## KCu3Te3 (R-3)
HSE06 results
ΔHf: -0.37 eV/atom